Compound, Case, Method, Remark, Defect-induced initial-state Hf 4f core-level shift for one atom 3.5 Å from the defect center [eV], Defect-induced initial-state Ti 2p core-level shift for one atom 3.5 Å from the defect center [eV], Initial-state Ti 2p BE shift due to the defect for the atom with the lower of 2 distinct values 3.6 Å from its center [eV], Defect-induced initial-state Ti 2p binding-energy shift for one atom 3.6 Å from the defect center (higher-valued of 2 site types at that distance) [eV]
TiN(001)/amorphous HfO2/TiN(001) with an excess of 5.2 O atoms nm⁻², "Al on N's site (0.7 Å outside the electrode's outer plane; nearest its centre are Al at 0.0 Å, O at 1.7 Å and O at 1.8 Å) in a stack", PBEsol on r2SCAN geometries, "atoms' shifts narrowly missed their lab check; one small model of the interface; the stack has a lower, rebuilt form; includes a wider rearrangement of the stack; atoms move off their sites", -0.02, -0.23, -0.14, -0.05